| Formula | Space group | Case | Method | Transition level above valence band (+2/0) [eV] | Transition level below conduction band (+2/0) [eV] | Transition level above valence band (0/-1) [eV] | Transition level below conduction band (0/-1) [eV] | Transition level above valence band (-1/-2) [eV] | Transition level below conduction band (-1/-2) [eV] |
|---|---|---|---|---|---|---|---|---|---|
| orthorhombic germanium disulfide | No. 43 | point defect S_Ge, Wyckoff site 16b, x = 0.12, y = 0.11, z = 0.27 | hybrid DFT (HSE06) | 1.34 | 2.19 | 2.43 | 1.09 | 2.53 | 0.99 |